DFT results

Task: estimate the DFT (PBEsol) result for the band of the twist of SiH2 bonded to two Si (2 modes per cell) at the reacting site before the step H* + H* → H2(g) (with one atom from each of two neighbouring top atoms that aren't dimerised (SiH-H and SiH-H); each site atom also has an outer H) on hydrogen-terminated Si(001) 2×1 surface (cell area 2.4 nm²) (remark: not checked against measurements).
Answer: IR band intensity per simulation cell (electric field along the surface normal) 0.0 km/mol

Q: What does DFT (PBEsol) give for the band of the bend of CH bonded to two C and Hf (mixed with the C-C stretch of CH bonded to two C and Hf; the 4th highest in wavenumber of 6 such; 2 modes per cell) at the reacting site after the step O-H* + HfCp(NMe2)3 → O-Hf(C5H5)(NMe2)2* + HNMe2 on α-cristobalite SiO2(101) surface with 4.9 single silanol groups per nm² (cell area 1.6 nm²) (remark: not checked against measurements; the product may have lower forms; rough, from few k-points)?
A: The I_IR per cell (in-plane, x + y) is 53 km/mol.